With rev-vdW-DF2, we obtain for the band of the Si-O stretch of OH bonded to Al and Si (one mode per cell) at the reacting site after the step Al-O-H* + HfCl4 → Al-O-HfCl3* + HCl (earlier: AlMe3 monomer binds at O-H and loses Me as CH4, then H2O replaces the grafted group's Me with OH, releasing CH4 (twice)) on α-cristobalite SiO₂(101) with a single-silanol density of 4.9 nm⁻² (1.6 nm² supercell) (remark: not checked against measurements; the product may have lower forms) an infrared intensity per cell for polarization perpendicular to the surface of 60 km/mol.

With r2SCAN+rVV10, we obtain for the band of the antisymmetric C-H stretch of CH3 bonded to C (2 modes per cell) at the reacting site after the step Si-H* + Si(nPr)Cl3 → Si-Si(nPr)Cl2* + HCl on Si(100)-(2×1), with one H on each dimer atom (1.2 nm² cell) (remark: not checked against measurements; the product may have lower forms) an infrared intensity per cell for polarization perpendicular to the surface of 15 km/mol.

With PBEsol, we obtain for the band of the antisymmetric N-C stretch of CH bonded to two C and N (mixed with the rock of CH3 bonded to C; one mode per cell) at the reacting site after the step SiH3(NiPr2) → SiH3* + NiPr2* on bare Ru(0001) (1.0 nm² cell) (remark: not checked against measurements; the product may have lower forms) an infrared intensity per cell for polarization perpendicular to the surface of 0.0 km/mol.

Calculations on the band of the wag of NH2 bonded to Hf (mixed with the torsion of NH2 bonded to Hf; the lower in wavenumber of 2 such; one mode per cell) at the reacting site after the step N-Hf(NH2)(NMe2)2* + NH3 → N-Hf(NH2)2(NMe2)* + HNMe2 (earlier: Hf(NMe2)4 binds at N-H and loses NMe2 as HNMe2, then NH3 replaces the grafted group's NMe2 with NH2, releasing HNMe2) on (0001) face of beta-Si₃N₄ carrying 6.0 NH₂ sites and 6.0 NH sites per nm² (1.5 nm² supercell) with r2SCAN+rVV10 (remark: not checked against measurements; the product may have lower forms; less sure, as it couples to atoms that were held) yield an infrared intensity per cell for polarization perpendicular to the surface of 1.7 km/mol.

With r2SCAN+rVV10, we obtain for the band of the O-H stretch of weakly hydrogen-bonded OH bonded to Ga and In (one mode per cell) at the reacting site before the step O-H* + O-SiH3* → (O)2SiH2* + H2 (earlier: SiH3(NiPr2) binds at O-H and loses NiPr2 as HNiPr2) on amorphous InGaZnO₄ slab bearing 6.9 OH per square nanometer of surface (1.2 nm² supercell) (remark: not checked against measurements; one small patch, and a learned potential made the glass) an infrared intensity per cell for polarization perpendicular to the surface of 42 km/mol.